triclinic Ga6As3PSb2 in P1, (001) biaxial strain, ε = -1.5% / PBEsol / hole conductivity effective mass (directional harmonic mean) 0.074 m₀ / E_strain 5.496 meV/atom / ⟨σ∥⟩ (tension positive) -2.372 GPa
orthorhombic Zr2PbBaO6 in Pmm2, under uniaxial strain of -0.5% in the [001] direction / PBEsol / hole conductivity effective mass (directional harmonic mean) 0.686 m₀ / E_strain 0.245 meV/atom / σ (uniaxial, tension positive) -0.960 GPa
calcite lutetium borate / AM05 / hole conductivity effective mass (directional harmonic mean) 1.242 m₀
CsCl-type CsBr in Pm-3m, at 3 GPa / LDA / hole conductivity effective mass (directional harmonic mean) 0.882 m₀